Simulation summary

transition-state theory on r2SCAN+rVV10 predicts that one CO2 molecule in non-crystalline TiSi₂O₆ (at one cell's bottleneck, in a ring of 3 Ti, 5 Si and 8 O atoms, centred 2.22 Å from the nearest atom of the undisturbed glass, closest contact O to O 2.50 Å) (remark: not checked against measurements; a learned potential made the glass; bonds of the glass change; for the intact gas, which may also react with the glass; counted from a lower form of the glass; uncertain by an order of magnitude or more; a real film may be far more permeable) has a decimal logarithm of the permeability P (mol m⁻¹ s⁻¹ Pa⁻¹) of that simulation cell in the dilute-gas limit at 200 °C of -28.1, a decimal logarithm of the permeability P (mol m⁻¹ s⁻¹ Pa⁻¹) of that simulation cell in the dilute-gas limit at 400 °C of -24.3 and a decimal logarithm of the permeability P (mol m⁻¹ s⁻¹ Pa⁻¹) of that simulation cell in the dilute-gas limit at 900 °C of -20.5.
transition-state theory on r2SCAN+rVV10 predicts that one N2 molecule in amorphous Hf2Si2O5N2 (remark: not checked against measurements; a learned potential made the glass; for the intact gas, which may also react with the glass; uncertain by an order of magnitude or more; a real film may be far more permeable; in some cells the barrier is only a lower bound for its path, or the gas is partly an ion, which semilocal DFT favours) has a base-10 logarithm of the dilute-gas permeability P in mol/(m s Pa) at 25 °C, median across 5 cells of -61.6, a base-10 logarithm of the dilute-gas permeability P in mol/(m s Pa) at 200 °C, median across 5 cells of -44.7, a base-10 logarithm of the dilute-gas permeability P in mol/(m s Pa) at 400 °C, median across 5 cells of -36.1 and a base-10 logarithm of the dilute-gas permeability P in mol/(m s Pa) at 900 °C, median across 5 cells of -27.2.